When As1 O6 Y3 [R-3] is calculated with MACE-MPA-0 (machine-learned potential), the lowest optical phonon frequency at Γ (imaginary shown as negative) is -215.4 cm⁻¹.
We ran PET-OMat-S (machine-learned potential) on Cr1 Mg4 S1 Te4 [I-4] (remark: doubtful: it relaxed to a cell whose proportions differ from the given one's by over 8%) and found that its lowest optical phonon frequency at Γ (imaginary shown as negative) is 48.53 cm⁻¹.